Computed values

pristine TiN(100), reaction [C2H6N]* + Ru(EtCp)(dmpd) → dmpd* + [C2H6N]Ru(EtCp) (Ru(EtCp)(dmpd) = (2,4-dimethylpentadienyl)(ethylcyclopentadienyl)ruthenium) at a full inhibitor layer of bis(dimethylamino)dimethylsilane (bound by SiMe2(NMe2)2 → SiC4H12N* + C2H6N*; 1.1 per nm²), 1.78 nm² surface unit cell, gas-phase pressure of 10 Pa by transition-state theory on optB88-vdW//r2SCAN+rVV10 (remark: not checked against measurements; a higher saddle may lie on the way; a structure isn't fully relaxed; an upper limit; from a constrained structure, not a true saddle; the true top may be higher; with estimated vibrations) -> log10 of the reaction probability per collision (250 °C) -34.3
B1 MgO, P atom occupying an O lattice site (PO), spin-1/2 center with charge +2 and roughly C2 symmetry by DFT-HSE06 (remark: this charge is never the stable one) -> net spin on all the Mg atoms 0.14 electrons, net spin on all the O atoms 0.29 electrons, net spin on all the P atoms 0.57 electrons
gaseous GaMe(SiCl3), name: methyl(trichlorosilyl)gallium by ωB97M-V//ωB97X-D3(BJ) (remark: not checked against measurements) -> adiabatic electron affinity 2.36 eV
free-standing 1T-ZrS2 monolayer with O at the S site by r2SCAN+rVV10 (remark: a lower bound, as the guest's own compounds aren't counted; not checked against measurements) -> formation energy when neutral (Zr-rich, with O from O2 gas) -5.07 eV, formation energy when neutral (S-rich, with O from O2 gas) -2.47 eV
V3B4 [Immm] by rev-vdW-DF2 -> shortest B-B distance 1.727 Å, shortest B-V distance 2.210 Å, shortest V-V distance 2.682 Å
gaseous InCl3(py), name: trichloro(pyridine)indium by B2GP-PLYP-D3(BJ)//ωB97X-D3(BJ) (remark: not checked against measurements) -> vertical ionization energy 10.70 eV, adiabatic ionization energy 9.67 eV, vertical electron affinity 0.69 eV, adiabatic electron affinity 1.23 eV, anion vertical detachment energy 1.56 eV
amorphous Ta2O5 surface with an OH density of 4.7 nm⁻², reaction Si(nPr)(OMe)3 → Si(nPr)(OMe)2* + OMe* (Si(nPr)(OMe)3 = trimethoxy(propyl)silane), 1.27 nm² supercell by ωB97M-V//r2SCAN+rVV10 (remark: r2SCAN+rVV10 missed its lab check on barriers; one patch of a glass that a learned potential made; the slab has a lower form) -> activation barrier (from the adsorbed state) 0.87 eV, transition-state energy (relative to the separated reactants) -0.87 eV
H_O (one H on an O site) in amorphous In-Ga-Zn oxide with In:Ga:Zn = 3:1:2, H bound to Zn/In at 1.68/1.83 Å, q = -1, no O closer to H than the one at 2.51 Å by DFT-r2SCAN (remark: a learned potential made the glass; this method's wavenumbers just missed their lab check) -> highest harmonic wavenumber of H 1579 cm-1, Bader charge of H -0.43 e
cubic GaAs, P atom occupying an As lattice site (PAs), under the most favourable growth conditions for the dopant, Δμ_P = -0.14 eV and Δμ_As = 0 eV relative to the elemental phases by r2SCAN with HSE06 band edges (remark: not checked against measurements) -> formation energy with Fermi level at valence band top (charge 0) 0.05 eV, formation energy with Fermi level in mid gap 0.05 eV
hydroxylated rutile SnO2(110), with 4.7 terminal OH and 4.7 bridging OH per nm², reaction O-H* + ZnCl2 → O-ZnCl* + HCl (first ligand exchange), 1.29 nm² cell by RPBE//r2SCAN+rVV10 (remark: not checked against measurements; sensitive to the slab's thickness) -> adsorption energy before reaction (negative if bound) -0.39 eV, reaction energy (from the separated reactants to the separated products) 0.45 eV, reaction energy (from the separated reactants to the adsorbed products, before desorption) 0.58 eV, desorption energy of the gaseous product -0.12 eV
N interstitial in an Ru(0001)/amorphous Al2O3/Ru(0001) stack, 1.1 Å from the terminating plane of the electrode at interface 1, density per area 10.5×10¹³ cm⁻² by DFT-PBEsol (remark: one site in one model; only its sign was checked against measurements) -> shift of the electron barrier (positive if the effective work function rises) -0.03 eV
diamond cubic Si [Fd-3m, #227], complex of a substitutional B dopant and a substitutional Au dopant (BSi–AuSi), charge state +1, C_3v symmetry by RPBE at r2SCAN's lattice -> mean distance from B to 3 Si neighbours (for the defect's B, 64-site cell, one k-point) 2.054 Å
RhCl(CO) adsorbed on Rh(111) precovered with 6.0 CO per nm², 1.01 nm² cell by r2SCAN+rVV10//rev-vdW-DF2 (remark: the same calculation in rev-vdW-DF2 missed its lab check on clean surfaces; the slab's lower magnetic state isn't used) -> formation energy (against Rh(s), CH4(g), H2O(g), HCl(g) and H2(g)) 0.68 eV, change in adsorption energy from the clean surface (positive if weaker) 0.31 eV
AlN (wurtzite), Mg content 8.33% and Hf content 8.33% of cation sites, (0001) film, ε_xx = ε_yy = +3%, single SQS cell (Al40Mg4Hf4N48), single ferroelectric domain by DFT (LDA) (remark: not checked against measurements) -> piezoelectric constant e33 3.06 C/m², piezoelectric constant e31 -0.62 C/m², piezoelectric constant e15 -0.15 C/m², piezoelectric constant e31,f of a clamped film -2.54 C/m²
AlN(0001), with NH2 on three in four of the top Al atoms and NH3 on the rest, reaction N-H* + HfCp2Me2 → N-Hf(C5H5)Me2* + CpH (HfCp2Me2 = bis(cyclopentadienyl)dimethylhafnium), 1.00 nm² cell, gas at 10 Pa by transition-state theory on HSE06-D3(BJ)//r2SCAN+rVV10 (remark: r2SCAN+rVV10 missed its lab check on sticking probabilities; crowded by its periodic images; other bonds change too; the polar slab has an unscreened field) -> log10 of the net rate per site in s⁻¹, ignoring competing reactions (150 °C) -23.0, log10 of the net rate per site in s⁻¹, ignoring competing reactions (250 °C) -18.9, log10 of the net rate per site in s⁻¹, ignoring competing reactions (350 °C) -16.1, log10 of the net rate per site in s⁻¹, ignoring competing reactions (450 °C) -14.1
germanium (space group Fd-3m) substitutionally doped with aluminum to 2.0×10²⁰ atoms/cm³ (0.463 atomic percent), periodic dopants in the neutral charge state, undoped r2SCAN lattice vectors, spin-orbit effects omitted, bottom of the conduction band taken at L by LAK on r2SCAN geometries (remark: the same calculation in HSE06 missed its lab check) -> calculated change in the band gap on doping (between the host-like band edges) -0.007 eV